Computed values

## KTaO3/CaSnO3 heterostructure, strained to GdScO3 (001)
a dielectric-dependent hybrid + SOC results
valence band offset E_v(KTaO3) − E_v(CaSnO3): 0.589 eV
calculated band gap of KTaO3: 3.80 eV
calculated band gap of CaSnO3: 4.95 eV

## Zn0.9375Cd0.0625S0.25Se0.75/In0.25Al0.75P heterostructure, strained to Ge (110)
HSE06 + SOC results
valence band offset E_v(Zn0.9375Cd0.0625S0.25Se0.75) − E_v(In0.25Al0.75P): -0.307 eV
calculated band gap of Zn0.9375Cd0.0625S0.25Se0.75: 2.33 eV
calculated band gap of In0.25Al0.75P: 2.15 eV

## In0.625Al0.375P/Ge0.96875Sn0.03125 heterostructure, strained to GaAs (110)
HSE06 + SOC results
valence band offset E_v(In0.625Al0.375P) − E_v(Ge0.96875Sn0.03125): -1.23 eV
calculated band gap of In0.625Al0.375P: 2.08 eV
calculated band gap of Ge0.96875Sn0.03125: 0.579 eV

## In0.125Ga0.875N/In0.375Ga0.625N heterostructure, strained to In0.1875Al0.375Ga0.4375N (0001)
HSE06 + SOC results
remark: this method failed a lab check: barrier for holes
valence band offset E_v(In0.125Ga0.875N) − E_v(In0.375Ga0.625N): -0.238 eV

## CaSnO3/PbHf0.5Ti0.5O3 on La0.5Y0.5ScO3(001)
a dielectric-dependent hybrid + SOC results
valence band offset E_v(CaSnO3) − E_v(PbHf0.5Ti0.5O3): -1.66 eV
calculated band gap of CaSnO3: 4.79 eV
calculated band gap of PbHf0.5Ti0.5O3: 3.26 eV

## GaAs0.6875P0.3125/ZnS0.625Te0.375 heterostructure, strained to Ge (110)
HSE06 + SOC results
valence band offset E_v(GaAs0.6875P0.3125) − E_v(ZnS0.625Te0.375): 0.424 eV
calculated band gap of GaAs0.6875P0.3125: 1.51 eV
calculated band gap of ZnS0.625Te0.375: 1.99 eV

## β-Al0.25Ga1.75O3/β-AlIn0.5Ga0.5O3 heterostructure, strained to β-AlIn0.5Ga0.5O3 (010)
a dielectric-dependent hybrid + SOC results
remark: this method failed a lab check: barrier for holes
valence band offset E_v(β-Al0.25Ga1.75O3) − E_v(β-AlIn0.5Ga0.5O3): 0.134 eV

## InAs/In0.625Al0.0625Ga0.3125As0.75Sb0.25 heterostructure, strained to In0.75Al0.25As (001)
HSE06 + SOC results
valence band offset E_v(InAs) − E_v(In0.625Al0.0625Ga0.3125As0.75Sb0.25): -0.199 eV
calculated band gap of InAs: 0.316 eV